Calculated properties

Task: estimate the r2SCAN+SOC result for the (1 0 0) face of YPtAg2 (I4/mmm, no. 139) (slab thickness = 8.0 Å).
Answer: E_surf 1.47 J/m^2

Q: What does DFT-r2SCAN give for a neutral As vacancy defect (VAs) (site 1 of 2) in Y4BiAs2Se (P2/m, no. 10) (simulation box of 32 atoms)?
A: The average outward displacement of the defect's nearest neighbors is 0.106 Å and the largest displacement of a host atom is 0.117 Å.

Task: estimate the optB86b-vdW result for ZrSnPt3Se10 (P3m1, no. 156).
Answer: N(E) within ~0.4 eV of E_F 0.193 states/eV per atom

Task: estimate the DFT-r2SCAN result for a neutral Sn vacancy defect (VSn) (next to 9 Mg and 3 Sn) in Mg4Sn3 (Immm, no. 71) (simulation box of 35 atoms).
Answer: N(E) within ~0.4 eV of E_F 0.383 states/eV per atom

Task: estimate the DFT-r2SCAN result for the (1 1 0) face of V3CoNi2 (P4/mmm, no. 123) (slab thickness = 3.5 Å).
Answer: N(E) within ~0.2 eV of E_F 1.326 states/eV per atom

Task: estimate the DFT-r2SCAN result for Ag substituting for Zn (site 1 of 3) in Ca2Au3Zn4Al (C222) (1 in 12).
Answer: N(E) within ~0.4 eV of E_F 0.380 states/eV per atom

Q: What does DFT-HSE06 give for Nb5W4Mo (P4/mmm, no. 123)?
A: The N(E) within ~0.2 eV of E_F is 0.614 states/eV per atom.

Task: estimate the r2SCAN+D3(BJ) result for TiSiO4 (F-43m).
Answer: average high-frequency dielectric constant 2.458, directionally averaged long-wavelength refractive index 1.568 and optical anisotropy Δn (n_e − n_o) 0.000